Task: estimate the TASK result for Sb substituting for Ru (site 2 of 3) in Ca2Ru3O8 in P1 (1 in 6).
Answer: M_tot per cell 5 μB and largest on-site spin moment 1.574 μB

Q: What does r²SCAN give for Sb substituting for S in In2S3 in R-3c (1 in 24)?
A: The M_tot per cell is 1 μB and the largest on-site spin moment is 0.320 μB.

Q: What does EV93 give for neutral interstitial Ta in Ag₃TaSe₂Te₂ in Cmm2, orthorhombic (supercell of 32 atoms)?
A: The M_tot per cell is 3.007 μB and the largest on-site spin moment is 1.059 μB.

Task: estimate the r²SCAN+rVV10 result for a neutral Mn-on-W antisite defect (site 1 of 2) in Mn₃WO₆ in R3̄, rhombohedral (supercell of 40 atoms) (remark: not the ground state).
Answer: M_tot per cell 61 μB and largest on-site spin moment 4.225 μB

Task: estimate the PBEsol result for the neutral O interstitial in Pt₇Ni in Fm3̄m, cubic (supercell of 32 atoms) (remark: doubtful).
Answer: M_tot per cell 5.769 μB

Q: What does r²SCAN give for the neutral H interstitial in Tl₂PtCl₅Br in I4mm, tetragonal (supercell of 36 atoms)?
A: The M_tot per cell is 1 μB and the largest on-site spin moment is 0.473 μB.

Q: What does LDA+U give for the neutral U vacancy in NaUO₄ in R3̄m, rhombohedral (supercell of 24 atoms)?
A: The M_tot per cell is 5.349 μB and the largest on-site spin moment is 0.613 μB.

Task: estimate the r²SCAN result for Li replacing Mg in MgCeNi₄ in F4̄3m, cubic (1/8 substitution) (remark: doubtful: the moment doesn't fit the electron count, so bands are partly filled on this k-mesh).
Answer: M_tot per cell 1.186 μB and largest on-site spin moment 0.136 μB